DFT results

Within DFT (PBEsol), tetragonal Hg4SSe2Te in #115 is found to have a lowest optical phonon at the zone centre (negative if imaginary) of 15.90 cm⁻¹. trigonal BaSbAsO6 in #149 was studied in MACE-MPA-0 (machine-learned potential), where its volume equals 15.2 Å³/atom.